Cu<sub>2</sub>ZnIn<sub>2</sub>S<sub>5</sub> (space group Cm), Cr<sub>Zn</sub> | r2SCAN with HSE06 band edges | ε(1+/0) − E<sub>v</sub>: 0.46 eV | E<sub>c</sub> − ε(1+/0): 0.70 eV
corundum (Al<sub>2</sub>O<sub>3</sub>), Hf<sub>Al</sub>–Hf<sub>Al</sub> | DFT-HSE06 | ε(1-/2-) − E<sub>v</sub>: 7.76 eV | E<sub>c</sub> − ε(1-/2-): 0.34 eV
bixbyite Y<sub>2</sub>O<sub>3</sub>, Hf<sub>Y</sub>–V<sub>O</sub> | DFT-r2SCAN | ε(3+/2+) − E<sub>v</sub>: 2.10 eV | ε(2+/1+) − E<sub>v</sub>: 3.10 eV | ε(1+/0) − E<sub>v</sub>: 4.23 eV | ε(0/1-) − E<sub>v</sub>: 4.62 eV | ε(1-/2-) − E<sub>v</sub>: 4.68 eV
RbPaS<sub>3</sub> (space group Pm-3m), V<sub>Pa</sub> | DFT-HSE06 | ε(1+/0) − E<sub>v</sub>: 0.53 eV | E<sub>c</sub> − ε(1+/0): 1.59 eV | ε(0/1-) − E<sub>v</sub>: 0.64 eV | E<sub>c</sub> − ε(0/1-): 1.49 eV | ε(1-/5-) − E<sub>v</sub>: 1.03 eV | E<sub>c</sub> − ε(1-/5-): 1.09 eV
WOF<sub>4</sub> (space group I4), V<sub>O</sub> | DFT-HSE06 (remark: further charges may be stable) | ε(2+/1+) − E<sub>v</sub>: 3.65 eV | E<sub>c</sub> − ε(2+/1+): 2.63 eV
HgCdTe<sub>2</sub> (space group Pmn2<sub>1</sub>), Li<sub>Hg</sub> | DD-RSH-CAM | ε(0/1-) − E<sub>v</sub>: 0.04 eV | E<sub>c</sub> − ε(0/1-): 0.96 eV
BaZnSnS<sub>4</sub> (space group Fdd2), Ni<sub>Sn</sub>, site 16b at 0.07 0.38 0.29 | r2SCAN+rVV10 with HSE06 band edges (remark: further charges may be stable) | ε(1-/2-) − E<sub>v</sub>: 2.42 eV | E<sub>c</sub> − ε(1-/2-): 1.00 eV
Y<sub>2</sub>TeSe<sub>2</sub> (space group Immm), Dy<sub>Y</sub> | r2SCAN+rVV10 with HSE06 band edges (remark: 4f levels left out) | ε(1+/0) − E<sub>v</sub>: 0.03 eV | E<sub>c</sub> − ε(1+/0): 2.10 eV
wurtzite GaN (space group P6<sub>3</sub>mc), As<sub>N</sub>–As<sub>N</sub> | DFT-HSE06 | ε(2+/1+) − E<sub>v</sub>: 1.13 eV | E<sub>c</sub> − ε(2+/1+): 2.06 eV | ε(1+/0) − E<sub>v</sub>: 1.25 eV | E<sub>c</sub> − ε(1+/0): 1.95 eV
2H-MoS<sub>2</sub>, F<sub>S</sub> | DFT-HSE06 (remark: The perfect crystal gains by a distortion that a defect or a carrier set off in another calculation, so it is probably unstable at 0 K, and these numbers are for the undistorted form) | ε(1+/0) − E<sub>v</sub>: 0.53 eV | E<sub>c</sub> − ε(1+/0): 0.82 eV
Pr2O2Te (space group I4/mmm), Pr vacancy | DFT-HSE06 (remark: 4f levels left out) | ε(2-/3-) − E<sub>v</sub>: 0.55 eV | E<sub>c</sub> − ε(2-/3-): 1.81 eV
rutile GeO<sub>2</sub> (space group P4<sub>2</sub>/mnm), V<sub>Ge</sub>–H<sub>i</sub> | PBE0 (remark: the host may rearrange around v_Ge–H_i(+1); the host may rearrange around v_Ge–H_i(0); v_Ge–H_i can rearrange into a lower defect) | ε(1+/0) − E<sub>v</sub>: 1.47 eV